First-principles data

| Crystal | Symmetry | System | Theory | Remark | Result | experiment |
|---|---|---|---|---|---|---|
| PbFCl-type lanthanum sulfofluoride | - | - | HSE06 | - | theoretical E_g (direct) 2.320 eV; median optical transition energy 7.447 eV | optical gap = 3.0 eV (tetragonal, PbFCl type, diffuse reflectance) |
| Li2CaAg2As2 | R-3m, #166 | - | r²SCAN | - | mean density of states in a window of roughly ±0.2 eV centred on E_F 0.071 states/eV per atom | - |
| MgCdHgSe3 | C2221, #20 | - | PBEsol | - | theoretical E_gap 0.55 eV | - |
| ordered WSe1.6Te0.4 | P3m1, #156 | on the lattice of Pt5Se8Te2 | r2SCAN+rVV10 | - | mean density of states in a window of roughly ±0.4 eV centred on E_F 0.763 states/eV per atom | - |
| Fe8Co4GaGe3 | P-43m, #215 | - | r²SCAN | - | mean density of states in a window of roughly ±0.4 eV centred on E_F 0.667 states/eV per atom; spin polarization near the Fermi level -45.13 %; VRH shear modulus G 77.32 GPa; Hill Young's modulus E_H 202.9 GPa; single-crystal elastic constant C11 221.5 GPa; single-crystal elastic constant C12 158.9 GPa | - |
| Tl2FeFCl3 | Immm, #71 | - | HSE06 | not the ground state | magnetic moment 0.57 μ_B/atom | - |
| aluminium tetraoxycarbide (Al4CO4) | Cmc21, #36 | +0.5% uniaxial strain along [100] | v2-sregTM | - | theoretical E_gap 3.87 eV | - |
| Rh5CoAl6 | Cmmm, #65 | - | PBEsol | - | bulk modulus B 209 GPa | - |
| Ba2CoCuN | P4/mmm, #123 | - | LAK | doubtful: it includes the strain energy of another functional's geometry | ΔE_f -0.15 eV per atom | - |
| Mg3Zn3S4Se2 | P3m1, #156 | -1% uniaxial strain along [1-100] | HSE06 | - | theoretical E_gap 3.04 eV | - |
| NbIrCuAl | F-43m, #216 | - | HSE06 | - | theoretical E_gap 0.57 eV | - |
| NaUF6 | R-3, #148 | - | PBEsol | - | maximum local spin moment 1.068 μB | - |
| MnFeCo3Ni3 | Cmmm | - | vdW-DF2 | - | mean density of states in a window of roughly ±0.4 eV centred on E_F 1.276 states/eV per atom; spin polarization near the Fermi level -24.21 %; maximum local spin moment 3.045 μB; configurational energy (C2/m ordering taken as zero) 0.529 meV/atom | - |
| TiRh | P4/mmm, #123 | -1% biaxial strain in the (001) plane | r2SCAN+rVV10 | - | mean density of states in a window of roughly ±0.2 eV centred on E_F 1.111 states/eV per atom; ⟨v_F⟩ 3.843 10⁵ m/s; strain energy per atom 1.875 meV/atom; avg. in-plane stress (+ = tension) -2.382 GPa | - |
| ordered Mg0.5Hg0.5SnP2 | I-4, #82 | - | PET-OMAD-S (machine-learned potential) | without LO-TO splitting | highest-frequency Γ mode without LO–TO splitting 366 cm⁻¹ | - |
| BaMg2LaFe | P4/mmm, #123 | +1% biaxial strain in the (001) plane | PBEsol+DMFT | - | largest screened d-shell local moment in the paramagnetic phase 0.565 μB; maximum equal-time d-shell moment 1.781 μB; quasi-particle mass in units of the bare band mass 1.322 | - |